compound & space group & case & functional & remark & result & measured \\
\hline
cubic GdPd₆Ag & #225 & - & r²SCAN & the magnetic order is undecided & largest site-resolved magnetic moment 7.00 μB; saturation magnetization 0.00 T; unsigned degree of spin polarisation at E_F 0.0 %; FM stabilisation energy against the most favourable competing order -2 meV per magnetic atom & - \\
YCdSbTe & P3m1 & - & GGA-PBE & - & theoretical density 5.66 g/cm³; energy relative to competing phases 62 meV atom⁻¹; cohesion energy 3.29 eV per atom & - \\
RbAuF2 & P4/mmm & - & r²SCAN & - & volume per atom 20.8 Å3/atom & - \\
tetragonal Li₂SrSnS₄ & #121 & - & HSE & - & computed smallest direct gap 3.66 eV & band gap = 3.1 eV (tetragonal) \\
Sr4Co2Fe2O11 & Pmm2 & - & r²SCAN & - & E_form -2.16 eV per atom & - \\
monoclinic RuS₂Br₆ & #15 & - & r2SCAN+rVV10 & - & theoretical density 4.07 g/cm³; cohesion energy 2.62 eV per atom & - \\
orthorhombic Tl₂O₂(CO₃) & #42 & - & HSE & - & computed band gap 0.51 eV & - \\
Tl5Se2I & I4/mcm & - & HSE06+D3 & - & volume per atom 30.6 Å3/atom & - \\
rhombohedral Ca₂GdAs₂ & #166 & - & r²SCAN & - & largest site-resolved magnetic moment 7.03 μB; saturation magnetization 0.00 T; unsigned degree of spin polarisation at E_F 0.0 %; FM stabilisation energy against the most favourable competing order -27 meV per magnetic atom & - \\
monoclinic CsSi & #15 & - & r²SCAN & - & clamped-ion permittivity ε_∞ computed with the r2SCAN functional 5.54 & - \\
NaLi3N4 & Pmmm & no spin & r²SCAN & - & theoretical density 1.92 g/cm³; cohesion energy 3.40 eV per atom; N(E_F) 0.20 per eV per atom & - \\
rhombohedral MnSi(BO₃)₂ & #148 & - & PBE0 & - & DFT-PBE0 energy gap E_g 7.08 eV & - \\
MnS3 & C2/m & - & GGA-PBE & - & largest site-resolved magnetic moment 1.92 μB; saturation magnetization 0.33 T; unsigned degree of spin polarisation at E_F 79 %; FM stabilisation energy against the most favourable competing order 7 meV per magnetic atom & - \\
cubic GeP & #225 & - & r2SCAN+D4 & - & total magnetic moment per atom 0.00 μB/atom & - \\
orthorhombic CsSnBr₃ & #62 & - & HSE & - & computed band gap 1.19 eV & - \\
tetragonal KLaVO₄ & #129 & - & r2SCAN+rVV10 & - & theoretical density 5.09 g/cm³; energy relative to competing phases 21 meV atom⁻¹; cohesion energy 6.10 eV per atom & - \\
orthorhombic La₂SeS₂ & #62 & - & r2SCAN+D4 & - & E_form -2.49 eV per atom & - \\
hexagonal Ba₂MnTcO₆ & #186 & - & r²SCAN & - & volume per atom 13.3 Å3/atom & - \\
monoclinic ordered MoTe₁.₅S₀.₅ & #8 & - & r2SCAN+D4 & - & volume per atom 24.6 Å3/atom & - \\
tetragonal HfNF & #129 & - & r²SCAN & - & volume per atom 13.2 Å3/atom & - \\
rhombohedral UIrPN & #166 & - & r²SCAN & - & volume per atom 15.6 Å3/atom & - \\
tetragonal YFe₄B₄ & #137 & - & r²SCAN & - & volume per atom 10.1 Å3/atom & - \\
tetragonal BaGdScO₄ & #129 & - & r²SCAN & - & theoretical density 6.36 g/cm³; energy relative to competing phases 57 meV atom⁻¹; cohesion energy 6.58 eV per atom & - \\
cubic LiZnAl₃P₄ & #215 & - & r2SCANh & - & computed smallest direct gap 2.30 eV; theoretical density 2.72 g/cm³; energy relative to competing phases 44 meV atom⁻¹ & - \\
orthorhombic Ag₂TiSe₃ & #36 & - & r2SCAN+rVV10 & - & total magnetic moment per atom 0.00 μB/atom & - \\
orthorhombic K₂CoSe₂ & #72 & - & r2SCAN+rVV10 & - & largest site-resolved magnetic moment 2.28 μB; saturation magnetization 0.00 T; FM stabilisation energy against the most favourable competing order -108 meV per magnetic atom & - \\
LiAuF4 & I4/mcm & - & r2SCAN+rVV10 & - & computed band gap 2.93 eV & - \\
double perovskite Ca₂FeSbO₆ & - & - & r2SCAN+U & - & largest site-resolved magnetic moment 4.02 μB; saturation magnetization 0.00 T; FM stabilisation energy against the most favourable competing order -23 meV per magnetic atom & - \\
orthorhombic Cs₂NaTaS₄ & #70 & - & r²SCAN & - & total magnetic moment per atom 0.00 μB/atom & - \\
AcGe & Cmcm & - & r²SCAN & - & E_form -0.79 eV per atom & - \\
tetragonal CaVHO₂ & #140 & - & r2SCAN fit to orders & - & magnon bandwidth W from a fit to the energies of magnetic configurations 206 meV; Curie–Weiss temperature Θ_CW from exchange parameters fitted to magnetic orderings -605 K; magnon speed from a fit to the energies of magnetic configurations 74.6 km/s & - \\
tetragonal KCaMn₂O₅ & #123 & - & r²SCAN & - & computed smallest direct gap 0.32 eV & - \\